Computed values

* α-quartz SiO2 (P3221), Sn on Si's site next to interstitial H, charge 0, spin 1/2, about C1 symmetry, nucleus: Si with 4 O at 1.59 to 1.62 Å, 3.3 Å from the atom with the most spin: PBEsol on HSE06 geometries Voronoi spin population of the atom 0.006 electrons
* NiSi (Pnma), free-standing 0.84 nm thick (001) film, 12 atomic layers, both faces Si-terminated and cut 0.59 Å above the next Ni layer, with 5.9 F atoms/nm² adsorbed in an ordered layer on the top face, 300 K, current along [100]: r2SCAN (remark: not checked against measurements) ballistic conductance per unit width G/W 4.43 G₀/nm, ballistic electrical conductance divided by cross-section area 0.410 ×10¹⁵ S/m², ratio of ballistic conductance per cross-sectional area to that of the bulk 0.634, fraction of bulk conductivity at the same constant scattering time 0.304
* Al5Mo (R-3c), molybdenum atoms randomly occupying aluminum lattice sites, 6.2 per 100 lattice sites, or 8% of the Al sites: PBEsol RMS atomic displacement from lattice sites 0.11 Å, largest principal strain against the perfect crystal at equal volume (in any cell, uncertain by up to 2 points) 1.8 %
* C2H6* → C2H5* + H* on Al/Rh-terminated RhAl(110): rev-vdW-DF2 (remark: not checked against measurements) reaction energy with each species adsorbed separately 0.31 eV
* uncovered (0001) face of ruthenium, surface Ru atom (bonded to 9 Ru, and to Cl of the adsorbate; level with the adsorbate-free surface's top heavy atom; one of 7 alike) beside the adsorbed product of the step WCl4* → WCl3* + Cl* (earlier: WCl5 dissociates at its bond to Cl), coverage 0.99 per nm²: PBEsol ΔSCF on r2SCAN+rVV10 geometries (remark: its lab check passed, but had no case like this; the product may have lower forms) binding energy Eb of the ruthenium 3d5/2 level with respect to the Fermi energy after calibration to one experimental line 279.73 eV, ΔBE(Ru 3d5/2) vs. the substrate peak -0.26 eV
* isolated Ti adatom on an unsupported GaS monolayer: r2SCAN+rVV10 (remark: the same atoms are lower as another defect; an unsure charge correction; such values missed their lab check) (-2/-1) thermodynamic transition level above the valence band edge 3.00 eV, (-2/-1) thermodynamic transition level below the conduction band edge -0.19 eV, defect level ε(-1/-2) with respect to the vacuum level -3.50 eV
* InGaZnO4 (indium gallium zinc oxide) (P2/m), O–Al defect pair (O_i–Al_Zn), Ga and Zn ordered in rows, charge 0, spin 1/2, about C1 symmetry, nucleus: O with 1 Al at 1.82 Å, 1 Ga at 1.82 Å, 1 O at 2.05 Å and 1 Zn at 2.24 Å, part of the defect, 2.05 Å from the atom with the most spin: DD-PBE0 on HSE06 geometries (remark: this charge is never the stable one; the sign means little, as η is near 1) e²qQ/h for ¹⁷O -5.45 MHz
* two-atom system of uncharged Cr and Sn in free space, lowest electronic state found, classical scattering by the repulsive part of the potential, Cr striking Sn at rest, by laboratory energy: scalar-relativistic r2SCAN (remark: not checked against measurements) elastic stopping cross section at 144 eV 277 eV Å², elastic stopping cross section at 431 eV 505 eV Å², elastic stopping cross section at 1438 eV 878 eV Å², elastic stopping cross section at 4314 eV 1390 eV Å²
* amorphous In-Ga-Zn oxide (In:Ga:Zn = 2:1:1), O atom (bonded to 2 In and 1 Zn; to 3 In and 1 Zn without the defect; 2.18 Å from the defect) at interstitial H (charge +1; as a hydroxyl; nearest metals Zn at 2.5 Å, In at 2.7 Å, In at 2.8 Å, In at 3.2 Å and In at 3.2 Å): HSE06 on r2SCAN geometries (remark: such values missed their lab check; a learned potential made the glass) ¹⁷O quadrupolar coupling constant C_Q 2.83 MHz
* vacant O site in amorphous In–Zn oxide (In:Zn = 1:1), 162-atom sample no. 5, Fermi level at the conduction band minimum, against ½O2: DD-PBE0 (remark: a learned potential made the glass; not checked against measurements) E_form (q = 0, most stable site) 2.53 eV
* Lu2PbPd2 (P4/mbm), r2SCAN structure: r2SCAN + SOC + Boltzmann transport with a constant mean free path (remark: the same calculation in r2SCAN missed its lab check) ordinary Hall coefficient R0 at 295 K in a weak field parallel to a (negative for electron-like carriers) 1.37 ×10⁻¹⁰ m³/C, ordinary part of the weak-field Hall coefficient at 295 K for H//c (RH < 0 if electron-like) 0.898 ×10⁻¹⁰ m³/C, 295 K ordinary Hall coeff. (low field, avg. over directions, − for electrons, + for holes) 1.22 ×10⁻¹⁰ m³/C
* gas-phase oxidative addition NbCp(CO)3 + H2 → NbH2Cp(CO)3: transition-state theory with Eckart tunneling on ωB97M-V//ωB97X-D3(BJ) (remark: this method missed its lab check on rates; in ωB97M-V at 300 °C it's limited by collisions, so only an upper bound; overstated, as the saddle lies below the reactants; may be far slower at low pressure) log10 per-collision reaction probability (HPL, 100 °C) 0.0, log10 per-collision reaction probability (HPL, 200 °C) 0.0, log10 per-collision reaction probability (HPL, 300 °C) 0.0, log10 per-collision reaction probability (HPL, 400 °C) 0.0
* (Al, V) co-doped TiO2 in the α-PbO2 structure (1 Al and 1 V on Ti sites per 16 f.u.), lowest arrangement found, stress-free: r2SCAN+rVV10 (remark: this method missed its lab check; these methods wrongly put other TiO2 phases below rutile; the α-PbO2-type cell's phonons weren't tested) total energy referenced to the rutile polymorph -28.1 meV per formula unit
* rutile germanium oxide, Ge-site Si (SiGe), with the pure elements as reservoirs: HSE06 (remark: not checked against measurements) formation energy with the Fermi level at midgap -2.87 eV, favoured charge state with the Fermi energy at the middle of the band gap 0.00 e, ΔEf(q = 0) with the Fermi energy at the VBM -2.87 eV
* an O vacancy holding one H in amorphous In-Ga-Zn oxide (In:Ga:Zn = 1:1:4), charge 0, with H bonded to Zn at 1.73 Å, In at 1.94 Å, and 2.70 Å from the nearest O: r2SCAN (remark: a learned potential made the glass) net Bader charge of H -0.47 e
* SiH3 adsorbed on the PF3-precovered Si-terminated CoSi2(111) surface (1.8 PF3/nm²), 1.12 nm² cell: rev-vdW-DF2 shortest interfacial Si–Co bond, adsorbate Si to surface Co 2.38 Å, shortest bond between an Si atom of the adsorbate and an Si atom of the surface 2.90 Å, longest intra-adsorbate Si-H bond length 1.51 Å
* an antiparallel bilayer of SnS2 sliding from AbC AcB to AbC BaC stacking, under a vertical pressure of 4 GPa, sites lettered from the bottom, anions in capitals: rev-vdW-DF2 (remark: not checked against measurements) a (fixed at the monolayer value) 3.676 Å, change in the electrostatic potential rise from the vacuum below to the vacuum above -122.5 mV, half the magnitude of the change in 2D out-of-plane polarization on switching 0.542 pC/m, monolayer (1L) 2D stiffness C11 72.2 N/m, monolayer (1L) 2D stiffness C12 17.1 N/m
* Σ7 (321)[-111] symmetric tilt grain boundary in diamond-cubic Ge: r2SCAN (remark: from thin grains and few k-points, so it can be tenths of an eV off) highest filled level measured from the bulk valence band maximum -0.07 eV, lowest unoccupied level relative to the bulk CBM -0.04 eV
* Au substituting for Mo in free-standing monolayer 2H-MoSe2: HSE06 (remark: such sites, shapes and spins missed their lab check) atomic charge of Au by Bader partitioning, total charge 0 0.04 e, d(Au–Se) to the nearest neighbour at q = -1 2.45 Å, atomic charge of Au by Bader partitioning, total charge -1 0.04 e, d(Au–Se) to the nearest neighbour at q = -2 2.45 Å, atomic charge of Au by Bader partitioning, total charge -2 0.07 e
* gas-phase electron-impact dissociative ionization H2SO4 + e⁻ → OH⁺ + SO2(OH) + 2e⁻, parent molecule: sulfuric acid: ωB97M-V//ωB97X-D3(BJ) (remark: not checked against measurements) thermochemical threshold at 0 K 16.85 eV
* amorphous Si3N4 with 4.3 NH2 and 4.3 NH per nm², bis(cyclopentadienyl)dimethylhafnium adsorbed on a full inhibitor layer of acetic acid (bound by AcOH + NH2* → C2H3O2* + NH3; 4.3 per nm²), less one molecule per cell,, 1.16 nm² cell, gas at 10 Pa: transition-state theory on ωB97M-V//r2SCAN+rVV10 (remark: not checked against measurements; one patch of a glass that a learned potential made; the slab has a lower form; with estimated vibrations) log10 θ_mol,eq (fractional, non-reactive) at 250 °C -4.6
* lanthanum-doped Hf0.5Zr0.5O2 in the polar Pca2_1 phase, La on 6.25% of cation sites with compensating V_O on 1.56% of O sites, (111) film at +3% biaxial strain, one quasi-random Hf15Zr15La2O63 cell, lowest unconstrained path found for polarization reversal in 32 formula units: r2SCAN+rVV10 (remark: not checked against measurements) ΔEsw (switching barrier) 30.2 meV per formula unit
* reaction HCl* → Cl* + H* on Si-terminated tetragonal MoSi2(112) precovered with 3.2 Cl per nm², 1.24 nm² cell: harmonic transition-state theory on r2SCAN+rVV10//rev-vdW-DF2 (remark: the same calculation in rev-vdW-DF2 missed its lab check on clean surfaces' barriers) log₁₀ of the forward rate constant kf (s⁻¹) at 200 °C 9.7, log₁₀ of the forward rate constant kf (s⁻¹) at 300 °C 10.2, log₁₀ of the forward rate constant kf (s⁻¹) at 400 °C 10.6, common logarithm of the rate constant of the back reaction in s⁻¹ per site, at 300 °C and unit coverages 0.5
* Ge2N2Sr3 (P2_1/m), r2SCAN structure, axes b < a < c: LAK resistivity-mean free path product ρλ in the constant-λ approximation (from the orientationally averaged conductivity) 50.9 ×10⁻¹⁶ Ω m²